DFT results

Crystal; Space group; System; Theory; Remark; Result; observed
antimony oxybromide (SbOBr); P4/nmm; +3% (001) biaxial strain; PET-OMAD-S+D3(BJ) (machine-learned potential); doubtful: it relaxed to a cell whose proportions differ from the given one's by over 8%; V/N 18.7 Å³/atom; -
Y2Mn3NiSi4; P-4m2; -; PET-OMat-S (machine-learned potential); -; formation enthalpy -0.69 eV per atom; -
Sc3AlO6; R3; -; r2SCAN; -; median optical transition energy E_med 8.717 eV; -
C5H4P2O3Se2; P-1; -; r2SCAN+D3(BJ); doubtful; conduction-band effective mass 3.00 m_0; -
CaPb3Ge2O8; C2; uniaxial strain ∥ [010]: +1%; r2SCAN; doubtful; hole eff. mass (directional harmonic avg.) 1.657 m_0; -
C4H10Br2CuN10; P-1; under 8 GPa; PBEsol+DMFT; -; "maximum PM-phase persistent d-shell moment 0.639 μB; largest equal-time local magnetic moment of any d shell 0.823 μB"; -
TiPtSe2Te2; P-3m1; -; vdW-DF-cx; doubtful: it includes the strain energy of another functional's geometry; formation enthalpy -0.52 eV per atom; -
TiSnTaS6; P3m1; uniaxial strain ∥ [11-20]: +1%; HSE06+D3(BJ); -; theoretical VBM–CBM gap 0.00 eV; -
Ba6NiZn; P-31c; -; PBEsol; -; "electronic DOS in a window of about ±0.4 eV centered on the Fermi energy 1.152 states/eV per atom; shear modulus (VRH average) 6.70 GPa; polycrystalline Young's modulus (Hill) 16.92 GPa; elastic modulus C11 21.44 GPa; elastic modulus C12 7.38 GPa; elastic modulus C13 6.49 GPa"; -
Ta2Co; I4/mcm; uniaxial strain ∥ [110]: -1.5%; r2SCAN; -; "E_strained − E_unstrained 2.021 meV per atom; σ_uniaxial (tensile > 0) -2.586 GPa"; -
monoclinic yttrium oxide; C2/m; +4.5% (010) biaxial strain, out-of-plane dimension fixed; MS-B86bl; -; theoretical VBM–CBM gap 4.24 eV; unstrained Y2O3 (Ia-3): band gap = 5.5 eV
silane (SiH4); C2/c; under 8 GPa; PBEsol+D3(BJ); -; "threshold energy for strong absorption (10 per micrometer) 4.599 eV; reflectance at 589 nm 16.56 %; n at 589 nm 2.372; imaginary refractive index (589 nm) 0.000; n at 193 nm 3.354; imaginary refractive index (193 nm) 1.998"; -
Ca8Pd5AuZn2; Fmm2; Fmm2 order with 17% unlike pairs; r2SCAN+SOC; -; electronic DOS in a window of about ±0.4 eV centered on the Fermi energy 0.417 states/eV per atom; -
UVC2; Pnma; uniaxial strain ∥ [001]: +1.5%; HSE06; -; electronic DOS in a window of about ±0.4 eV centered on the Fermi energy 0.554 states/eV per atom; -
Li2MgNi3H9; P-3m1; -3% (0001) biaxial strain; PET-OMat-S (machine-learned potential); -; "E_strained − E_unstrained 7.566 meV per atom; mean in-plane stress σ∥ (positive = tensile) -5.622 GPa"; -
In3Al2GaN5P; Cm; -; r2SCAN; -; V/N 14.5 Å³/atom; -